DFT-r2SCAN run on Al₃Sc (L12, Cu3Au structure type), Σ5 (210)[001] symmetric tilt GB, Co on Sc site, site of lowest segregation energy, one solute atom per 1.12 nm² finished: shortest Co-Al distance from the solute = 2.40 Å, shortest Co-Sc distance from the solute = 2.64 Å, Hirshfeld magnetic moment of the Co solute = 0.00 μB, Voronoi volume of the Co solute = 13.7 Å³
DFT-r2SCAN run on substitutional Co at the Al site of the Σ5 (310)[001] symmetric tilt grain boundary in CsCl-type NiAl, site of lowest segregation energy, one solute atom per 0.78 nm² finished: shortest Co-Al distance from the solute = 2.37 Å, shortest Co-Ni distance from the solute = 2.47 Å, Hirshfeld magnetic moment of the Co solute = 1.76 μB, Voronoi volume of the Co solute = 13.0 Å³